Relaxed structures from a DFT study of interstitial Mn inside the layer in free-standing monolayer 2H-MoSe2

They can include metastable forms and reference structures, such as a clean host or a free molecule. Learned potentials proposed many of the starting structures, and made any amorphous part.

A slab (MnMo36Se72, charge -1, net moment 2 μB), relaxed in HSE06:
109
Lattice="19.6876 0 0 -9.8438 17.05 0 0 0 19" pbc="T T F"
Se 7.76 15.764 7.534
Se 16.287 1.961 7.82
Se 4.6 15.96 7.847
Se 0.232 2.062 7.876
Se -1.613 4.934 7.894
Se 13.039 1.879 8
Se 14.741 4.79 7.987
Se -3.286 7.64 8.032
Se 13.116 7.6 8.046
Se 11.5 10.414 8.039
Se 6.441 13.139 7.974
Se 3.168 13.179 8.042
Se 9.895 13.247 7.965
Se -7.982 16.079 7.969
Se 3.389 1.895 8.115
Se 6.593 1.9 8.129
Se 9.81 1.89 8.093
Se 4.955 4.749 8.124
Se 8.203 4.741 8.112
Se 11.463 4.744 8.062
Se 1.714 4.808 8.07
Se 0.024 7.633 8.063
Se 3.297 7.595 8.103
Se 6.564 7.576 8.106
Se 9.838 7.578 8.075
Se -4.907 10.432 8.056
Se -1.643 10.434 8.077
Se 1.614 10.405 8.089
Se 4.884 10.38 8.076
Se 8.196 10.403 8.052
Se -0.044 13.239 8.09
Se -6.504 13.25 8.058
Se -3.265 13.257 8.092
Se -4.827 16.098 8.097
Se -1.65 16.092 8.109
Se 1.52 16.067 8.059
Mn 18.176 0.692 8.606
Mo 6.223 16.868 9.412
Mo -1.615 3.08 9.493
Mo 8.153 14.149 9.491
Mo 14.724 2.853 9.578
Mo -3.269 5.719 9.633
Mo 4.816 14.17 9.623
Mo 0.453 0.031 9.691
Mo 11.474 2.838 9.702
Mo 1.728 2.912 9.704
Mo 0.002 5.727 9.679
Mo 9.854 5.695 9.736
Mo 13.129 5.698 9.68
Mo -4.927 8.54 9.699
Mo -1.643 8.54 9.712
Mo 1.644 8.535 9.748
Mo 8.213 8.536 9.729
Mo 11.485 8.536 9.707
Mo 3.25 11.338 9.733
Mo 6.531 11.344 9.691
Mo -6.551 11.356 9.7
Mo -3.282 11.362 9.734
Mo -0.017 11.357 9.748
Mo 9.856 11.386 9.662
Mo -8.162 14.226 9.658
Mo -4.887 14.204 9.742
Mo 1.592 14.181 9.726
Mo 3.195 17.007 9.652
Mo 4.97 2.857 9.78
Mo 8.221 2.852 9.77
Mo 3.309 5.722 9.758
Mo 6.583 5.7 9.77
Mo 4.925 8.531 9.757
Mo -1.646 14.196 9.761
Mo -6.443 17.016 9.755
Mo -3.24 17.047 9.779
Mo -0.028 17.045 9.752
Se 8.217 16.186 10.921
Se 16.45 1.806 11.023
Se -0.018 1.985 11.216
Se 6.565 13.311 11.242
Se 9.783 13.334 11.24
Se 13.166 1.884 11.288
Se 14.793 4.698 11.274
Se -1.657 4.759 11.311
Se -3.294 7.564 11.332
Se 13.13 7.576 11.347
Se 11.471 10.446 11.342
Se 8.218 10.464 11.339
Se -6.577 13.247 11.341
Se 4.855 16.057 11.295
Se 3.302 1.902 11.389
Se 6.598 1.903 11.433
Se 9.876 1.901 11.397
Se 11.519 4.736 11.353
Se 1.639 4.769 11.367
Se 4.94 4.761 11.422
Se 8.235 4.757 11.412
Se -0.014 7.577 11.368
Se 3.285 7.6 11.414
Se 6.586 7.607 11.405
Se 9.861 7.599 11.376
Se -4.934 10.411 11.368
Se -1.656 10.403 11.389
Se 1.625 10.415 11.403
Se 4.924 10.438 11.388
Se -3.284 13.237 11.405
Se -0.011 13.243 11.406
Se 3.262 13.247 11.355
Se -4.855 16.076 11.429
Se -1.622 16.087 11.427
Se 1.626 16.09 11.37
Se -8.063 16.026 11.466

A slab (MnMo36Se72, charge -1, net moment 4 μB), relaxed in HSE06:
109
Lattice="19.6876 0 0 -9.8438 17.05 0 0 0 19" pbc="T T F"
Se -1.633 4.988 7.749
Se -7.986 15.983 7.75
Se 4.687 15.965 7.75
Se 16.291 1.936 7.782
Se 0.108 1.96 7.782
Se 8.179 15.982 7.784
Se 3.341 1.889 7.88
Se 6.584 1.894 7.912
Se 9.822 1.891 7.912
Se 13.064 1.871 7.882
Se 4.94 4.745 7.916
Se 8.209 4.74 7.921
Se 11.483 4.741 7.913
Se 1.668 4.79 7.88
Se 14.765 4.796 7.886
Se 3.294 7.596 7.912
Se 6.571 7.579 7.921
Se 9.848 7.578 7.92
Se 13.123 7.598 7.91
Se -3.292 7.668 7.894
Se 0.02 7.654 7.903
Se -4.908 10.429 7.911
Se -1.639 10.445 7.912
Se 1.627 10.422 7.913
Se 4.91 10.401 7.912
Se 8.208 10.412 7.913
Se 11.5 10.407 7.91
Se -6.494 13.208 7.895
Se -3.26 13.25 7.912
Se -0.027 13.245 7.913
Se 3.209 13.199 7.901
Se 6.517 13.217 7.882
Se 9.892 13.229 7.885
Se -4.849 16.081 7.902
Se -1.647 16.089 7.913
Se 1.55 16.068 7.9
Mn 18.042 0.949 9.046
Mo -1.662 3.251 9.446
Mo -9.504 16.831 9.448
Mo 6.197 16.84 9.441
Mo 1.707 2.88 9.494
Mo 14.704 2.868 9.492
Mo 13.129 5.706 9.549
Mo -3.241 5.784 9.526
Mo 0 5.75 9.525
Mo 9.865 11.358 9.55
Mo 8.197 14.143 9.493
Mo -8.104 14.191 9.525
Mo 4.832 14.174 9.527
Mo -6.507 17.014 9.525
Mo 3.206 16.98 9.527
Mo 6.588 -0.001 9.567
Mo 4.943 2.835 9.553
Mo 8.203 2.845 9.57
Mo 11.463 2.833 9.55
Mo 3.288 5.704 9.553
Mo 6.573 5.688 9.57
Mo 9.849 5.685 9.568
Mo 1.655 8.548 9.567
Mo 4.928 8.522 9.57
Mo 8.208 8.526 9.568
Mo 11.489 8.527 9.568
Mo -4.927 8.554 9.565
Mo -1.641 8.569 9.561
Mo -6.541 11.349 9.565
Mo 3.261 11.337 9.568
Mo -3.273 11.372 9.574
Mo -0.008 11.367 9.575
Mo 6.547 11.351 9.551
Mo -4.887 14.187 9.561
Mo -1.645 14.201 9.575
Mo 1.594 14.181 9.564
Mo -0.036 17.044 9.568
Se -0.027 1.882 10.984
Se 16.418 1.874 10.993
Se 8.188 16.124 10.992
Se 3.278 1.889 11.173
Se 6.567 1.897 11.219
Se 9.842 1.896 11.217
Se 13.126 1.874 11.166
Se 1.636 4.735 11.173
Se 4.922 4.735 11.204
Se 8.211 4.74 11.22
Se 11.502 4.731 11.201
Se 14.793 4.743 11.162
Se -3.286 7.626 11.211
Se 0.011 7.611 11.203
Se 3.287 7.58 11.219
Se 6.572 7.58 11.221
Se 9.849 7.579 11.218
Se 13.129 7.58 11.215
Se -4.915 10.425 11.227
Se -1.641 10.431 11.231
Se 1.633 10.418 11.23
Se 4.924 10.415 11.217
Se 8.208 10.433 11.201
Se 11.488 10.421 11.215
Se -6.526 13.234 11.21
Se 3.243 13.226 11.209
Se -3.273 13.256 11.231
Se -0.017 13.251 11.232
Se 6.55 13.269 11.167
Se 9.861 13.279 11.164
Se 4.779 16.018 11.248
Se -4.89 16.095 11.203
Se -1.647 16.096 11.23
Se 1.59 16.084 11.21
Se -1.634 4.886 11.251
Se -8.075 16.033 11.251

A slab (MnMo36Se72, charge -2, net moment 3 μB), relaxed in HSE06:
109
Lattice="19.6876 0 0 -9.8438 17.05 0 0 0 19" pbc="T T F"
Se 0.494 1.691 7.524
Se -7.923 15.906 7.815
Se 8.199 15.996 7.817
Se 3.444 1.852 7.948
Se 16.129 1.958 7.868
Se 1.634 4.782 7.94
Se -1.72 4.93 7.941
Se 4.725 16.011 7.862
Se 6.615 1.882 8.046
Se 13.015 1.901 8.036
Se 4.948 4.735 8.024
Se -0.019 7.631 8.034
Se 3.286 7.591 8.006
Se 6.578 7.57 8.042
Se 1.625 10.423 8.019
Se 4.917 10.398 8.011
Se 8.221 10.399 8.027
Se -6.466 13.182 8.026
Se 3.226 13.217 7.996
Se 6.536 13.217 7.955
Se 9.91 13.206 7.972
Se -0.013 13.252 8.04
Se -4.798 16.05 8.012
Se 1.572 16.086 8.031
Se 9.82 1.896 8.075
Se 8.219 4.735 8.077
Se 11.484 4.75 8.101
Se 14.764 4.814 8.126
Se 9.859 7.571 8.084
Se 13.127 7.59 8.105
Se -3.308 7.686 8.056
Se -4.901 10.423 8.079
Se -1.639 10.445 8.056
Se 11.518 10.393 8.061
Se -3.239 13.239 8.055
Se -1.619 16.087 8.056
Mn 18.189 1.218 8.637
Mo -9.507 16.843 9.401
Mo 1.723 2.834 9.468
Mo 8.218 14.174 9.55
Mo 6.323 16.918 9.478
Mo -0.025 5.706 9.636
Mo 3.267 5.685 9.633
Mo 6.558 11.361 9.643
Mo -8.104 14.168 9.624
Mo 4.876 14.189 9.6
Mo -6.478 16.978 9.595
Mo 4.96 2.822 9.664
Mo 8.196 2.838 9.727
Mo 11.436 2.835 9.732
Mo 14.638 2.824 9.69
Mo 17.683 3.284 9.722
Mo 6.561 5.685 9.697
Mo 9.838 5.686 9.74
Mo -3.242 5.872 9.742
Mo 1.653 8.542 9.665
Mo 4.922 8.517 9.671
Mo 8.201 8.527 9.701
Mo 11.485 8.535 9.739
Mo -1.651 8.579 9.714
Mo 3.274 11.347 9.661
Mo -6.536 11.353 9.719
Mo -3.26 11.378 9.728
Mo 0.01 11.372 9.698
Mo 9.864 11.362 9.668
Mo -4.869 14.181 9.694
Mo -1.624 14.199 9.714
Mo 1.623 14.189 9.678
Mo -3.241 17.038 9.702
Mo -0.016 17.04 9.717
Mo 3.228 17.006 9.652
Mo 13.109 5.712 9.758
Mo -4.922 8.572 9.752
Se -0.119 1.89 10.874
Se 8.256 16.182 11.003
Se 16.304 1.782 11.213
Se 3.237 1.87 11.218
Se 1.619 4.648 11.216
Se 6.584 13.299 11.239
Se 4.886 4.728 11.307
Se 14.795 4.747 11.347
Se 0.029 7.582 11.305
Se 3.275 7.556 11.307
Se 6.548 7.583 11.341
Se 1.659 10.412 11.332
Se 4.93 10.423 11.308
Se 8.197 10.451 11.316
Se 3.294 13.244 11.297
Se -6.536 13.259 11.341
Se 9.844 13.305 11.254
Se 4.886 16.049 11.29
Se -8.121 16.07 11.278
Se -4.899 16.094 11.324
Se 1.636 16.076 11.338
Se 13.075 1.85 11.355
Se 6.546 1.885 11.359
Se 9.818 1.88 11.384
Se 8.179 4.741 11.372
Se 11.474 4.731 11.393
Se 9.826 7.593 11.376
Se 13.12 7.601 11.403
Se -3.275 7.691 11.423
Se -1.61 10.446 11.375
Se 11.474 10.446 11.363
Se -4.911 10.455 11.394
Se -3.257 13.266 11.375
Se 0.02 13.254 11.356
Se -1.633 16.089 11.372
Se -1.616 4.933 11.476

A slab (MnMo36Se72, charge -2, net moment 1 μB), relaxed in HSE06:
109
Lattice="19.6876 0 0 -9.8438 17.05 0 0 0 19" pbc="T T F"
Se 0.125 2.362 7.514
Se 7.867 15.76 7.526
Se 16.35 1.925 7.727
Se -1.643 5.001 7.734
Se 4.697 15.973 7.739
Se 13.07 1.879 7.843
Se 14.75 4.791 7.842
Se 3.329 1.852 7.947
Se 9.815 1.888 7.923
Se 11.468 4.745 7.912
Se 1.702 4.855 7.902
Se 13.116 7.606 7.923
Se -3.292 7.668 7.899
Se 0.022 7.674 7.912
Se -4.914 10.439 7.942
Se -1.642 10.452 7.941
Se 6.493 13.149 7.906
Se -0.028 13.246 7.941
Se 3.211 13.195 7.914
Se -1.654 16.086 7.941
Se 1.559 16.067 7.9
Se 6.569 1.888 7.954
Se 4.937 4.739 7.962
Se 8.198 4.739 7.953
Se 3.298 7.61 7.959
Se 6.563 7.577 7.975
Se 9.838 7.581 7.954
Se 1.63 10.427 7.952
Se 4.903 10.39 7.961
Se 8.208 10.404 7.964
Se 11.492 10.416 7.956
Se -6.524 13.238 7.97
Se 9.905 13.239 7.952
Se -3.275 13.257 7.958
Se -8.106 16.044 7.954
Se -4.885 16.08 7.971
Mn 18.419 0.736 8.407
Mo -1.624 3.135 9.312
Mo 6.321 16.89 9.317
Mo 14.748 2.852 9.431
Mo 11.481 2.831 9.538
Mo 1.676 2.914 9.48
Mo -3.275 5.75 9.496
Mo 13.132 5.691 9.538
Mo -0.012 5.769 9.516
Mo 8.159 14.14 9.487
Mo 4.845 14.176 9.52
Mo 3.228 17.012 9.498
Mo 4.935 2.835 9.602
Mo 8.208 2.841 9.596
Mo 3.299 5.725 9.6
Mo 6.57 5.682 9.615
Mo 9.849 5.679 9.59
Mo -4.925 8.545 9.577
Mo 4.92 8.525 9.627
Mo 8.208 8.518 9.616
Mo 11.488 8.52 9.598
Mo -1.64 8.563 9.576
Mo 1.645 8.552 9.605
Mo -6.54 11.342 9.609
Mo 3.261 11.35 9.606
Mo 6.536 11.33 9.603
Mo -3.274 11.369 9.607
Mo -0.008 11.371 9.606
Mo 9.856 11.356 9.605
Mo -8.128 14.174 9.64
Mo -4.886 14.186 9.628
Mo -1.639 14.201 9.607
Mo 1.609 14.189 9.577
Mo -6.5 17.003 9.638
Mo -3.249 17.043 9.608
Mo -0.019 17.042 9.577
Mo -9.521 16.858 9.779
Se 16.489 1.85 10.894
Se -0.055 1.964 11.002
Se 8.115 16.112 11.011
Se 13.175 1.885 11.13
Se 14.8 4.697 11.129
Se 3.238 1.92 11.209
Se 9.871 1.894 11.221
Se 1.614 4.75 11.177
Se 11.518 4.716 11.2
Se -1.651 4.789 11.156
Se -3.284 7.578 11.203
Se -0.01 7.593 11.225
Se 13.14 7.554 11.222
Se 3.263 13.262 11.227
Se 6.537 13.275 11.182
Se 9.804 13.283 11.212
Se 1.639 16.105 11.204
Se 4.872 16.087 11.159
Se 6.573 1.895 11.254
Se 4.918 4.732 11.253
Se 8.221 4.73 11.251
Se 3.273 7.587 11.271
Se 6.57 7.572 11.27
Se 9.858 7.563 11.252
Se -4.908 10.401 11.256
Se -1.641 10.419 11.256
Se 1.628 10.426 11.266
Se 4.909 10.42 11.272
Se 8.205 10.422 11.256
Se 11.49 10.408 11.256
Se -6.515 13.206 11.279
Se -3.257 13.247 11.273
Se 0.001 13.262 11.256
Se -4.853 16.09 11.276
Se -1.619 16.1 11.256
Se -7.962 15.962 11.486

A slab (MnMo36Se72, charge +2, net moment 1 μB), relaxed in rev-vdW-DF2:
109
Lattice="19.8217 0 0 -9.9108 17.1661 0 0 0 19" pbc="T T F"
Se -1.652 4.967 7.713
Se -8.097 16.118 7.713
Se 4.814 16.13 7.715
Se 3.313 1.903 7.828
Se 6.615 1.915 7.822
Se 9.901 1.915 7.821
Se 13.197 1.909 7.825
Se 1.651 4.781 7.829
Se 4.96 4.771 7.829
Se 8.258 4.773 7.821
Se 11.555 4.774 7.828
Se 14.862 4.788 7.827
Se 3.313 7.633 7.822
Se 6.611 7.625 7.821
Se 9.906 7.626 7.821
Se 13.204 7.635 7.821
Se -3.323 7.684 7.824
Se 0.019 7.683 7.824
Se -4.951 10.495 7.816
Se -1.649 10.507 7.82
Se 1.652 10.497 7.817
Se 4.956 10.477 7.82
Se 8.26 10.478 7.827
Se 11.563 10.477 7.821
Se -6.574 13.311 7.824
Se -3.291 13.349 7.82
Se 3.281 13.318 7.826
Se 6.597 13.331 7.824
Se 9.925 13.333 7.825
Se -0.004 13.351 7.82
Se -4.905 16.206 7.825
Se -1.648 16.211 7.817
Se 1.613 16.21 7.826
Se -0.038 1.895 7.884
Se 16.545 1.921 7.892
Se 8.275 16.217 7.894
Mo 6.632 0.007 9.499
Mo 9.892 0.008 9.499
Mn 18.184 0.968 9.501
Mo 1.682 2.879 9.5
Mo 4.961 2.856 9.499
Mo 8.258 2.871 9.499
Mo 11.552 2.86 9.499
Mo 14.824 2.887 9.5
Mo -1.661 3.296 9.501
Mo 3.302 5.73 9.499
Mo 6.611 5.724 9.499
Mo 9.905 5.725 9.499
Mo 13.212 5.734 9.499
Mo -3.303 5.778 9.5
Mo -0.004 5.775 9.5
Mo -1.651 8.611 9.499
Mo 1.67 8.605 9.499
Mo 4.963 8.576 9.499
Mo 8.259 8.574 9.499
Mo 11.555 8.578 9.499
Mo 14.849 8.605 9.499
Mo -3.302 11.448 9.499
Mo 0.003 11.449 9.499
Mo 3.301 11.424 9.499
Mo 6.6 11.432 9.499
Mo 9.919 11.433 9.499
Mo 13.222 11.42 9.499
Mo 8.259 14.248 9.499
Mo -8.217 14.28 9.499
Mo -4.935 14.294 9.499
Mo -1.648 14.307 9.499
Mo 1.64 14.299 9.499
Mo 4.927 14.288 9.499
Mo -9.553 16.943 9.5
Mo 6.269 16.963 9.5
Mo -6.57 17.14 9.5
Mo 3.277 17.149 9.499
Se -0.037 1.896 11.117
Se 16.544 1.922 11.109
Se 8.275 16.216 11.106
Se 3.314 1.903 11.171
Se 6.615 1.915 11.177
Se 9.901 1.915 11.177
Se 13.197 1.909 11.173
Se 1.652 4.782 11.171
Se 4.96 4.772 11.17
Se 8.258 4.773 11.177
Se 11.555 4.774 11.17
Se 14.862 4.788 11.172
Se 3.314 7.634 11.177
Se 6.611 7.625 11.177
Se 9.906 7.626 11.177
Se 13.204 7.636 11.177
Se -3.323 7.684 11.175
Se 0.02 7.683 11.174
Se -4.951 10.495 11.181
Se -1.649 10.507 11.178
Se 1.652 10.497 11.181
Se 4.956 10.477 11.177
Se 8.26 10.478 11.171
Se 11.563 10.477 11.177
Se -6.574 13.311 11.174
Se -3.291 13.349 11.178
Se 3.281 13.318 11.172
Se 6.597 13.33 11.174
Se 9.925 13.333 11.173
Se -0.004 13.351 11.178
Se -4.905 16.205 11.174
Se -1.648 16.211 11.18
Se 1.612 16.21 11.172
Se -1.652 4.968 11.287
Se -8.097 16.118 11.286
Se 4.814 16.13 11.284

A slab (MnMo36Se72, charge +1, net moment 2 μB), relaxed in rev-vdW-DF2:
109
Lattice="19.8217 0 0 -9.9108 17.1661 0 0 0 19" pbc="T T F"
Se -1.652 4.952 7.721
Se -8.1 16.121 7.721
Se 4.797 16.121 7.721
Se 3.323 1.903 7.828
Se 6.618 1.912 7.823
Se 9.901 1.912 7.823
Se 13.195 1.903 7.828
Se 1.658 4.787 7.828
Se 4.961 4.772 7.83
Se 8.259 4.773 7.824
Se 11.557 4.772 7.83
Se 14.86 4.787 7.828
Se 3.312 7.636 7.823
Se 6.611 7.627 7.824
Se 9.907 7.627 7.824
Se 13.205 7.636 7.823
Se -3.321 7.678 7.825
Se 0.017 7.678 7.825
Se -4.951 10.493 7.819
Se -1.652 10.502 7.821
Se 1.647 10.493 7.819
Se 4.954 10.479 7.823
Se 8.259 10.484 7.83
Se 11.564 10.479 7.823
Se -6.574 13.313 7.825
Se -3.293 13.346 7.822
Se -0.01 13.346 7.822
Se 3.27 13.312 7.825
Se 6.594 13.337 7.829
Se 9.924 13.337 7.829
Se -4.905 16.203 7.825
Se -1.652 16.207 7.819
Se 1.601 16.203 7.825
Se -0.003 1.905 7.884
Se 16.521 1.906 7.884
Se 8.259 16.216 7.885
Mo 6.632 0.003 9.5
Mo 9.886 0.003 9.5
Mn 18.169 0.953 9.501
Mo 1.698 2.887 9.5
Mo 4.968 2.857 9.5
Mo 8.259 2.868 9.5
Mo 11.55 2.856 9.5
Mo 14.82 2.887 9.5
Mo -1.652 3.267 9.5
Mo 3.306 5.735 9.5
Mo 6.612 5.725 9.5
Mo 9.906 5.725 9.5
Mo 13.212 5.736 9.5
Mo -3.304 5.776 9.5
Mo 0 5.776 9.5
Mo -1.652 8.607 9.5
Mo 1.667 8.603 9.5
Mo 4.961 8.58 9.5
Mo 8.259 8.578 9.5
Mo 11.557 8.58 9.5
Mo 14.851 8.603 9.5
Mo -3.302 11.445 9.5
Mo -0.002 11.445 9.5
Mo 3.294 11.421 9.5
Mo 6.597 11.435 9.5
Mo 9.921 11.435 9.5
Mo 13.224 11.421 9.5
Mo -8.213 14.278 9.5
Mo -4.934 14.293 9.5
Mo -1.652 14.303 9.5
Mo 1.631 14.293 9.5
Mo 4.909 14.278 9.5
Mo 8.259 14.252 9.5
Mo -9.559 16.963 9.5
Mo 6.255 16.963 9.5
Mo -6.56 17.14 9.5
Mo 3.257 17.14 9.5
Se -0.003 1.906 11.116
Se 16.521 1.906 11.116
Se 8.259 16.216 11.116
Se 3.323 1.903 11.172
Se 6.618 1.912 11.177
Se 9.901 1.912 11.177
Se 13.195 1.903 11.172
Se 1.658 4.787 11.172
Se 4.961 4.772 11.17
Se 8.259 4.773 11.176
Se 11.557 4.772 11.17
Se 14.86 4.787 11.171
Se 3.312 7.636 11.177
Se 6.611 7.627 11.176
Se 9.907 7.627 11.176
Se 13.206 7.636 11.177
Se -3.321 7.677 11.175
Se 0.017 7.678 11.175
Se -4.951 10.493 11.181
Se -1.652 10.502 11.179
Se 1.647 10.493 11.181
Se 4.954 10.479 11.177
Se 8.259 10.484 11.17
Se 11.564 10.479 11.177
Se -6.574 13.313 11.175
Se -3.293 13.345 11.179
Se -0.01 13.345 11.179
Se 3.27 13.312 11.175
Se 6.594 13.337 11.172
Se 9.924 13.336 11.172
Se -4.905 16.203 11.175
Se -1.652 16.207 11.181
Se 1.601 16.203 11.175
Se -1.652 4.952 11.278
Se -8.1 16.121 11.279
Se 4.796 16.121 11.279

A slab (MnMo36Se72, net moment 3 μB), relaxed in rev-vdW-DF2:
109
Lattice="19.8217 0 0 -9.9108 17.1661 0 0 0 19" pbc="T T F"
Se -1.652 4.962 7.725
Se -8.091 16.116 7.725
Se 4.787 16.115 7.726
Se 3.321 1.897 7.83
Se 6.616 1.909 7.824
Se 9.902 1.909 7.825
Se 13.198 1.897 7.83
Se 1.652 4.788 7.83
Se 4.956 4.769 7.832
Se 8.259 4.772 7.826
Se 11.562 4.769 7.833
Se 14.866 4.788 7.83
Se 3.31 7.636 7.825
Se 6.61 7.628 7.826
Se 9.908 7.628 7.826
Se 13.208 7.636 7.825
Se -3.318 7.685 7.824
Se 0.015 7.685 7.824
Se -4.948 10.494 7.818
Se -1.652 10.506 7.82
Se 1.645 10.494 7.818
Se 4.952 10.482 7.825
Se 8.259 10.489 7.832
Se 11.566 10.481 7.824
Se -6.566 13.311 7.824
Se -3.29 13.343 7.82
Se -0.014 13.343 7.82
Se 3.262 13.311 7.824
Se 6.59 13.342 7.83
Se 9.928 13.342 7.83
Se -4.9 16.197 7.824
Se -1.652 16.204 7.818
Se 1.596 16.197 7.824
Se 0.002 1.909 7.888
Se 16.516 1.909 7.888
Se 8.259 16.21 7.888
Mo 6.635 -0.001 9.5
Mo 9.883 -0.001 9.5
Mn 18.17 0.953 9.5
Mo 1.697 2.887 9.5
Mo 4.968 2.853 9.5
Mo 8.259 2.865 9.5
Mo 11.55 2.853 9.5
Mo 14.821 2.887 9.5
Mo -1.652 3.266 9.5
Mo 3.303 5.737 9.5
Mo 6.61 5.724 9.5
Mo 9.908 5.724 9.5
Mo 13.216 5.737 9.5
Mo -3.296 5.792 9.5
Mo -0.008 5.792 9.5
Mo -4.968 8.607 9.5
Mo -1.652 8.618 9.5
Mo 1.664 8.607 9.5
Mo 4.959 8.581 9.5
Mo 8.259 8.58 9.5
Mo 11.559 8.581 9.5
Mo -6.593 11.421 9.5
Mo -3.3 11.446 9.5
Mo -0.004 11.446 9.5
Mo 3.289 11.421 9.5
Mo 6.594 11.438 9.5
Mo 9.924 11.438 9.5
Mo -8.195 14.277 9.5
Mo -4.925 14.288 9.5
Mo -1.652 14.3 9.5
Mo 1.622 14.288 9.5
Mo 4.891 14.276 9.5
Mo 8.259 14.253 9.5
Mo -9.56 16.964 9.5
Mo 6.256 16.963 9.5
Mo -6.55 17.125 9.5
Mo 3.247 17.125 9.5
Se 0.002 1.909 11.112
Se 16.516 1.909 11.112
Se 8.259 16.21 11.112
Se 3.321 1.897 11.17
Se 6.616 1.909 11.176
Se 9.902 1.909 11.176
Se 13.198 1.897 11.171
Se 1.652 4.788 11.17
Se 4.956 4.769 11.168
Se 8.259 4.772 11.174
Se 11.562 4.769 11.168
Se 14.866 4.788 11.171
Se 3.31 7.636 11.176
Se 6.61 7.628 11.174
Se 9.908 7.628 11.174
Se 13.208 7.637 11.176
Se -3.318 7.685 11.176
Se 0.015 7.685 11.176
Se -4.949 10.495 11.182
Se -1.652 10.506 11.18
Se 1.645 10.494 11.182
Se 4.953 10.481 11.176
Se 8.259 10.489 11.168
Se 11.566 10.482 11.175
Se -6.566 13.311 11.176
Se -3.29 13.343 11.18
Se -0.014 13.343 11.18
Se 3.262 13.311 11.176
Se 6.59 13.342 11.17
Se 9.928 13.342 11.17
Se -4.9 16.197 11.176
Se -1.652 16.204 11.182
Se 1.596 16.197 11.176
Se -1.652 4.962 11.275
Se -8.091 16.116 11.275
Se 4.787 16.115 11.275

A slab (MnMo36Se72, charge -1, net moment 2 μB), relaxed in r2SCAN+rVV10:
109
Lattice="19.822 0 0 -9.911 17.1663 0 0 0 19" pbc="T T F"
Se 0.444 1.692 7.545
Se -7.995 16.018 7.82
Se 8.27 16.133 7.82
Se 3.444 1.86 7.932
Se 16.31 1.996 7.855
Se 1.631 4.807 7.93
Se -1.732 4.941 7.946
Se 6.586 13.323 7.948
Se 4.799 16.148 7.868
Se 6.656 1.893 8.015
Se 9.896 1.911 8.04
Se 13.14 1.931 8.021
Se 4.968 4.768 7.995
Se 8.262 4.77 8.04
Se 3.3 7.641 7.988
Se 6.61 7.626 8.015
Se 9.91 7.629 8.048
Se -3.338 7.7 8.048
Se -0.017 7.675 8.013
Se -1.651 10.501 8.038
Se 1.64 10.495 8.004
Se 4.947 10.478 7.993
Se 8.266 10.476 8.006
Se 11.584 10.469 8.035
Se -6.521 13.272 8.01
Se -3.261 13.324 8.034
Se -0.003 13.342 8.022
Se 3.265 13.323 7.985
Se 9.963 13.302 7.959
Se -4.836 16.158 7.991
Se -1.623 16.195 8.029
Se 1.606 16.206 8.011
Se 11.544 4.788 8.06
Se 14.827 4.849 8.063
Se 13.202 7.65 8.068
Se -4.937 10.486 8.051
Mn 18.333 1.21 8.737
Mo -9.576 16.973 9.423
Mo 1.717 2.843 9.475
Mo 6.396 17.075 9.497
Mo 4.988 2.844 9.642
Mo -0.034 5.746 9.634
Mo 3.283 5.72 9.621
Mo 6.599 11.446 9.637
Mo -8.178 14.255 9.622
Mo 4.925 14.303 9.605
Mo 8.276 14.279 9.556
Mo -6.522 17.092 9.593
Mo 3.273 17.146 9.644
Mo 8.256 2.86 9.698
Mo 11.524 2.866 9.703
Mo 14.78 2.9 9.668
Mo 17.936 3.22 9.686
Mo 6.596 5.723 9.673
Mo 9.891 5.73 9.71
Mo -3.33 5.831 9.721
Mo 13.183 5.752 9.726
Mo -4.969 8.616 9.728
Mo -1.66 8.612 9.7
Mo 1.659 8.597 9.657
Mo 4.949 8.579 9.658
Mo 8.248 8.586 9.681
Mo 11.549 8.593 9.715
Mo -6.585 11.421 9.702
Mo -3.286 11.444 9.711
Mo 0.009 11.445 9.687
Mo 3.299 11.433 9.654
Mo 9.922 11.44 9.658
Mo -4.904 14.276 9.68
Mo -1.631 14.295 9.697
Mo 1.645 14.296 9.668
Mo -3.261 17.153 9.681
Mo -0.005 17.164 9.694
Se -0.064 1.882 10.949
Se 8.315 16.29 11.037
Se 3.271 1.883 11.218
Se 16.441 1.86 11.221
Se 1.627 4.688 11.222
Se 6.631 13.391 11.25
Se 6.596 1.901 11.339
Se 13.188 1.895 11.33
Se 4.919 4.757 11.297
Se 0.024 7.631 11.313
Se 3.295 7.606 11.303
Se 6.587 7.632 11.329
Se 1.669 10.485 11.329
Se 4.961 10.495 11.308
Se 8.247 10.516 11.313
Se -6.579 13.338 11.334
Se 0.024 13.346 11.348
Se 3.321 13.345 11.3
Se 9.905 13.385 11.264
Se -8.164 16.166 11.292
Se -4.921 16.201 11.319
Se 1.657 16.202 11.33
Se 4.932 16.182 11.303
Se 9.893 1.902 11.363
Se 8.228 4.773 11.353
Se 11.534 4.771 11.372
Se 14.845 4.784 11.358
Se 9.882 7.643 11.361
Se -3.313 7.7 11.391
Se 13.192 7.653 11.385
Se -4.946 10.511 11.383
Se -1.627 10.502 11.365
Se 11.547 10.51 11.354
Se -3.276 13.349 11.364
Se -1.636 16.203 11.357
Se -1.653 4.936 11.455
